At the PBEsol on rescaled r²SCAN geometries level, a free-standing 0.44 nm diameter [2-1-10] nanowire of Os [P63/mmc] (3 atoms per repeat, 300 K, current along the wire) (remark: not checked against measurements) shows a ballistic conductance (Fermi level shifted by -0.2 eV) of 3.84 G₀, a ballistic conductance (Fermi level shifted by -0.1 eV) of 2.85 G₀, a ballistic conductance (Fermi level shifted by +0.1 eV) of 3.01 G₀ and a ballistic conductance (Fermi level shifted by +0.2 eV) of 3.94 G₀. According to r2SCAN, a freestanding NW (wire axis ∥ [110], D = 0.48 nm) of Au [Fm-3m] (longitudinal transport at 300 K, 3 atoms per period) (remark: not checked against measurements) has a ballistic conductance of 3.00 G₀, a ballistic conductance per cross-sectional area of 1.29 ×10¹⁵ S/m², a ratio to the bulk's ballistic conductance per area of 1.43 and a ratio to the bulk's conductivity (at the same constant relaxation time) of 1.16. At the PBEsol on rescaled r²SCAN geometries level, a freestanding NW (wire axis ∥ [100], D = 1.06 nm) of RhSi [P213] (32 atoms/cell, cell formula Rh16Si16, 300 K, I ∥ wire axis) (remark: not checked against measurements) shows a ballistic conductance (Fermi level shifted by -0.2 eV) of 2.62 G₀, a ballistic conductance (Fermi level shifted by -0.1 eV) of 2.41 G₀, a ballistic conductance (Fermi level shifted by +0.1 eV) of 2.27 G₀ and a ballistic conductance (Fermi level shifted by +0.2 eV) of 2.31 G₀. According to RPBE on rescaled r²SCAN geometries, a freestanding NW (wire axis ∥ [110], D = 0.98 nm) of IrAl [Pm-3m] (24 atoms/cell, cell formula Al12Ir12, 300 K, I ∥ wire axis) (remark: not checked against measurements) has a ballistic conductance of 6.57 G₀, a ballistic conductance per cross-sectional area of 0.654 ×10¹⁵ S/m², a ratio to the bulk's ballistic conductance per area of 2.03 and a ratio to the bulk's conductivity (at the same constant relaxation time) of 1.30. According to r2SCAN, a freestanding NW (wire axis ∥ [100], D = 0.6 nm) of TaP [I41md] (6 atoms/cell, cell formula Ta3P3, 300 K, I ∥ wire axis) (remark: not checked against measurements) has a ballistic conductance (Fermi level shifted by -0.2 eV) of 5.00 G₀, a ballistic conductance (Fermi level shifted by -0.1 eV) of 5.00 G₀, a ballistic conductance (Fermi level shifted by +0.1 eV) of 4.99 G₀ and a ballistic conductance (Fermi level shifted by +0.2 eV) of 4.82 G₀. At the PBEsol on rescaled r²SCAN geometries level, a freestanding NW (wire axis ∥ [0001], D = 0.87 nm) of WC [P-6m2] (16 atoms/cell, cell formula W8C8, 300 K, I ∥ wire axis) (remark: not checked against measurements) shows a ballistic conductance of 6.16 G₀, a ballistic conductance per cross-sectional area of 0.818 ×10¹⁵ S/m², a ratio to the bulk's ballistic conductance per area of 3.34, a ratio to the bulk's conductivity (at the same constant relaxation time) of 2.42 and a share of the ballistic conductance in the better-conducting spin channel of 56 %. According to r²SCAN on rescaled PBEsol geometries, a free-standing 1.27 nm diameter [2-1-10] nanowire of Co [P63/mmc] (30 atoms per repeat, 300 K, current along the wire) (remark: not checked against measurements; the k-mesh may miscount a channel) has a ballistic conductance (Fermi level shifted by -0.2 eV) of 17.7 G₀, a ballistic conductance (Fermi level shifted by -0.1 eV) of 19.3 G₀, a ballistic conductance (Fermi level shifted by +0.1 eV) of 20.7 G₀ and a ballistic conductance (Fermi level shifted by +0.2 eV) of 22.2 G₀. According to PBEsol on rescaled r²SCAN geometries, a freestanding NW (wire axis ∥ [2-1-10], D = 0.92 nm) of TaN [P-6m2] (18 atoms/cell, cell formula Ta9N9, 300 K, I ∥ wire axis) (remark: not checked against measurements; functionals differ widely on its moments; another spin state competes) has a ballistic conductance (Fermi level shifted by -0.2 eV) of 5.81 G₀, a ballistic conductance (Fermi level shifted by -0.1 eV) of 5.65 G₀, a ballistic conductance (Fermi level shifted by +0.1 eV) of 4.25 G₀ and a ballistic conductance (Fermi level shifted by +0.2 eV) of 5.57 G₀. According to PBEsol on rescaled r²SCAN geometries, a freestanding NW (wire axis ∥ [100], D = 0.42 nm) of TiSi [Pnma] (6 atoms/cell, cell formula Ti3Si3, 300 K, I ∥ wire axis) (remark: not checked against measurements; partly reconstructed from the ideal cut) has a ballistic conductance (Fermi level shifted by -0.2 eV) of 0.916 G₀, a ballistic conductance (Fermi level shifted by -0.1 eV) of 0.319 G₀, a ballistic conductance (Fermi level shifted by +0.1 eV) of 0.370 G₀ and a ballistic conductance (Fermi level shifted by +0.2 eV) of 0.947 G₀. According to r2SCAN, a free-standing 1.04 nm diameter [100] nanowire of CoSi2 [Fm-3m] (36 atoms per repeat, as Co12Si24, 300 K, current along the wire) (remark: not checked against measurements; magnetic here, unlike the bulk, perhaps spuriously) has a ballistic conductance (Fermi level shifted by -0.2 eV) of 2.83 G₀, a ballistic conductance (Fermi level shifted by -0.1 eV) of 3.62 G₀, a ballistic conductance (Fermi level shifted by +0.1 eV) of 2.25 G₀ and a ballistic conductance (Fermi level shifted by +0.2 eV) of 2.56 G₀. At the RPBE on rescaled r²SCAN geometries level, a freestanding NW (wire axis ∥ [2-1-10], D = 0.48 nm) of TaSi2 [P6222] (6 atoms/cell, cell formula Ta2Si4, 300 K, I ∥ wire axis) (remark: not checked against measurements; partly reconstructed from the ideal cut; gapped, so only thermal carriers conduct and the value is very unsure) shows a ballistic conductance of 0.449 G₀, a ballistic conductance per cross-sectional area of 0.188 ×10¹⁵ S/m², a ratio to the bulk's ballistic conductance per area of 0.510 and a ratio to the bulk's conductivity (at the same constant relaxation time) of 0.470. According to RPBE on rescaled r²SCAN geometries, a freestanding NW (wire axis ∥ [10-10], D = 0.81 nm) of MoP [P-6m2] (20 atoms/cell, cell formula Mo10P10, 300 K, I ∥ wire axis) (remark: not checked against measurements; partly reconstructed from the ideal cut) has a ballistic conductance (Fermi level shifted by -0.2 eV) of 2.10 G₀, a ballistic conductance (Fermi level shifted by -0.1 eV) of 1.44 G₀, a ballistic conductance (Fermi level shifted by +0.1 eV) of 0.969 G₀ and a ballistic conductance (Fermi level shifted by +0.2 eV) of 1.56 G₀. According to r2SCAN, a freestanding NW (wire axis ∥ [001], D = 0.77 nm) of MoSi2 [I4/mmm] (27 atoms/cell, cell formula Mo9Si18, 300 K, I ∥ wire axis) (remark: not checked against measurements) has a ballistic conductance (Fermi level shifted by -0.2 eV) of 6.79 G₀, a ballistic conductance (Fermi level shifted by -0.1 eV) of 6.85 G₀, a ballistic conductance (Fermi level shifted by +0.1 eV) of 4.44 G₀ and a ballistic conductance (Fermi level shifted by +0.2 eV) of 4.98 G₀. According to RPBE on rescaled r²SCAN geometries, a freestanding NW (wire axis ∥ [100], D = 0.85 nm) of TiAl [P4/mmm] (indices of the four-atom cell, 14 atoms per repeat, as Al7Ti7, 300 K, current along the wire) (remark: not checked against measurements; another spin state competes) has a ballistic conductance of 2.55 G₀, a ballistic conductance per cross-sectional area of 0.342 ×10¹⁵ S/m², a ratio to the bulk's ballistic conductance per area of 0.403, a ratio to the bulk's conductivity (at the same constant relaxation time) of 0.225 and a share of the ballistic conductance in the majority spin channel of 52 %. At the r2SCAN level, a freestanding NW (wire axis ∥ [100], D = 0.62 nm) of TaAs [I41md] (6 atoms/cell, cell formula Ta3As3, 300 K, I ∥ wire axis) (remark: not checked against measurements) shows a ballistic conductance of 5.00 G₀, a ballistic conductance per cross-sectional area of 1.28 ×10¹⁵ S/m², a ratio to the bulk's ballistic conductance per area of 31.3 and a ratio to the bulk's conductivity (at the same constant relaxation time) of 31.1. At the r2SCAN level, a freestanding NW (wire axis ∥ [111], D = 0.81 nm) of Ir [Fm-3m] (longitudinal transport at 300 K, 24 atoms per period) (remark: not checked against measurements; magnetic here, unlike the bulk, perhaps spuriously; functionals differ widely on its moments; another spin state competes; the k-mesh may miscount a channel) shows a ballistic conductance (Fermi level shifted by -0.2 eV) of 3.63 G₀, a ballistic conductance (Fermi level shifted by -0.1 eV) of 2.44 G₀, a ballistic conductance (Fermi level shifted by +0.1 eV) of 1.73 G₀ and a ballistic conductance (Fermi level shifted by +0.2 eV) of 3.07 G₀. According to r2SCAN, a freestanding NW (wire axis ∥ [10-10], D = 0.61 nm) of Ru [P63/mmc] (longitudinal transport at 300 K, 10 atoms per period) (remark: not checked against measurements; magnetic here, unlike the bulk, perhaps spuriously; functionals differ widely on its moments) has a ballistic conductance (Fermi level shifted by -0.2 eV) of 4.44 G₀, a ballistic conductance (Fermi level shifted by -0.1 eV) of 4.09 G₀, a ballistic conductance (Fermi level shifted by +0.1 eV) of 3.45 G₀ and a ballistic conductance (Fermi level shifted by +0.2 eV) of 3.70 G₀. At the PBEsol + non-self-consistent spin-orbit coupling on rescaled r²SCAN geometries level, a free-standing 1.24 nm diameter [111] nanowire of Nb [Im-3m] (19 atoms per repeat, 300 K, current along the wire) (remark: not checked against measurements; functionals differ widely on its moments) shows a ballistic conductance (Fermi level shifted by -0.2 eV) of 16.8 G₀, a ballistic conductance (Fermi level shifted by -0.1 eV) of 16.4 G₀, a ballistic conductance (Fermi level shifted by +0.1 eV) of 15.2 G₀ and a ballistic conductance (Fermi level shifted by +0.2 eV) of 15.1 G₀. At the PBEsol on rescaled r²SCAN geometries level, a freestanding NW (wire axis ∥ [100], D = 0.46 nm) of Ag [Fm-3m] (longitudinal transport at 300 K, 4 atoms per period) (remark: not checked against measurements) shows a ballistic conductance (Fermi level shifted by -0.2 eV) of 2.97 G₀, a ballistic conductance (Fermi level shifted by -0.1 eV) of 3.00 G₀, a ballistic conductance (Fermi level shifted by +0.1 eV) of 3.00 G₀ and a ballistic conductance (Fermi level shifted by +0.2 eV) of 3.04 G₀. According to r2SCAN, a freestanding NW (wire axis ∥ [111], D = 0.96 nm) of RuAl [Pm-3m] (28 atoms/cell, cell formula Al14Ru14, 300 K, I ∥ wire axis) (remark: not checked against measurements; magnetic here, unlike the bulk, perhaps spuriously; functionals differ widely on its moments) has a ballistic conductance of 4.79 G₀, a ballistic conductance per cross-sectional area of 0.515 ×10¹⁵ S/m², a ratio to the bulk's ballistic conductance per area of 0.371, a ratio to the bulk's conductivity (at the same constant relaxation time) of 0.198 and a share of the ballistic conductance in the majority spin channel of 42 %. According to PBEsol on rescaled r²SCAN geometries, a freestanding NW (wire axis ∥ [110], D = 0.47 nm) of Al3Sc [Pm-3m] (6 atoms/cell, cell formula Al4Sc2, 300 K, I ∥ wire axis) (remark: not checked against measurements) has a ballistic conductance (Fermi level shifted by -0.2 eV) of 1.96 G₀, a ballistic conductance (Fermi level shifted by -0.1 eV) of 2.00 G₀, a ballistic conductance (Fermi level shifted by +0.1 eV) of 2.92 G₀ and a ballistic conductance (Fermi level shifted by +0.2 eV) of 2.40 G₀. At the RPBE on rescaled r²SCAN geometries level, a freestanding NW (wire axis ∥ [111], D = 0.43 nm) of RuSi [Pm-3m] (6 atoms/cell, cell formula Ru3Si3, 300 K, I ∥ wire axis) (remark: not checked against measurements) shows a ballistic conductance (Fermi level shifted by -0.2 eV) of 1.53 G₀, a ballistic conductance (Fermi level shifted by -0.1 eV) of 1.56 G₀, a ballistic conductance (Fermi level shifted by +0.1 eV) of 2.84 G₀ and a ballistic conductance (Fermi level shifted by +0.2 eV) of 2.93 G₀. At the r2SCAN level, a free-standing 0.42 nm diameter [111] nanowire of PtAl [P213] (8 atoms per repeat, as Al4Pt4, 300 K, current along the wire) (remark: not checked against measurements; partly reconstructed from the ideal cut; gapped, so only thermal carriers conduct and the value is very unsure) shows a ballistic conductance of 0.0002 G₀, a ballistic conductance per cross-sectional area of 0.0001 ×10¹⁵ S/m², a ratio to the bulk's ballistic conductance per area of 0.0004 and a ratio to the bulk's conductivity (at the same constant relaxation time) of 0.0001. At the r2SCAN level, a free-standing 0.99 nm diameter [111] nanowire of Cu [Fm-3m] (42 atoms per repeat, 300 K, current along the wire) (remark: not checked against measurements) shows a ballistic conductance (Fermi level shifted by -0.2 eV) of 10.1 G₀, a ballistic conductance (Fermi level shifted by -0.1 eV) of 11.0 G₀, a ballistic conductance (Fermi level shifted by +0.1 eV) of 7.86 G₀ and a ballistic conductance (Fermi level shifted by +0.2 eV) of 10.1 G₀.